With r²SCAN+U with independent particles and r²SCAN+U's gap, at long wavelengths, we obtain for O3-NaCrO2 (R-3m) (gap: own, wavelength: 589, thickness: 500) a long-wavelength refractive index (IPA) of 2.06 and a static birefringence Δn (IPA) of 0.186. Calculations on Pr3Re2O9 (P-1, No. 2) (gap: HSE06, wavelength: 589, thickness: 500) with r²SCAN with independent particles and HSE06's gap, at long wavelengths yield a long-wavelength refractive index (IPA) of 2.50 and a static birefringence Δn (IPA) of 0.202. Calculations on Ca3Ti2O7 (Cmc21, No. 36) (gap: HSE06, wavelength: 589, thickness: 500) with r²SCAN with independent particles and HSE06's gap, at long wavelengths yield a long-wavelength refractive index (IPA) of 2.10 and a static birefringence Δn (IPA) of 0.034. As measured, it has a refractive index of 2.22 (at 589 nm, in the basal plane). With r²SCAN with independent particles and HSE06's gap, at long wavelengths, we obtain for Cs2Ag2ZrTe4 (C222) (gap: HSE06, wavelength: 589, thickness: 500) a long-wavelength refractive index (IPA) of 2.54 and a static birefringence Δn (IPA) of 0.017. Calculations on KInO2 (R-3m, No. 166) (gap: HSE06, wavelength: 589, thickness: 500) with r²SCAN with independent particles and HSE06's gap, at long wavelengths yield a long-wavelength refractive index (IPA) of 1.86 and a static birefringence Δn (IPA) of 0.074. With r²SCAN with independent particles and HSE06's gap, at long wavelengths, we obtain for Ga2MoO6 (P42/mnm, No. 136) (gap: HSE06, wavelength: 589, thickness: 500) a long-wavelength refractive index (IPA) of 2.40 and a static birefringence Δn (IPA) of 0.148. With r²SCAN+rVV10 with independent particles and G0W0's gap, at long wavelengths, we obtain for alacranite (As8S9) (P2/c, No. 13) (gap: G0W0, wavelength: 589, thickness: 500) a long-wavelength refractive index (IPA) of 2.54 and a static birefringence Δn (IPA) of 0.082. As measured, it has a refractive index of 2.52 (alacranite, at 589 nm, greatest principal value). Calculations on BiMg2VO6 (Cmcm, No. 63) (gap: HSE06, wavelength: 589, thickness: 500) with r²SCAN with independent particles and HSE06's gap, at long wavelengths yield a long-wavelength refractive index (IPA) of 2.00 and a static birefringence Δn (IPA) of 0.053. With r²SCAN with independent particles and HSE06's gap, at long wavelengths, we obtain for stannite-type Cu2MgSnS4 (gap: HSE06, wavelength: 589, thickness: 500) a long-wavelength refractive index (IPA) of 2.53 and a static birefringence Δn (IPA) of 0.107. With r²SCAN with independent particles and HSE06's gap, at long wavelengths, we obtain for hafnon (HfSiO4) (gap: HSE06, wavelength: 193, thickness: 500) a long-wavelength refractive index (IPA) of 1.86 and a static birefringence Δn (IPA) of 0.053. With r²SCAN with independent particles and HSE06's gap, at long wavelengths, we obtain for Sr3Ga2N4 (Pnna) (gap: HSE06, wavelength: 589, thickness: 500) a long-wavelength refractive index (IPA) of 2.30 and a static birefringence Δn (IPA) of 0.082. Calculations on Ca8HgZnFe6Si16O48 (C2) (gap: HSE06, wavelength: 589, thickness: 500) with r²SCAN+U with independent particles and HSE06's gap, at long wavelengths yield a long-wavelength refractive index (IPA) of 1.75 and a static birefringence Δn (IPA) of 0.029.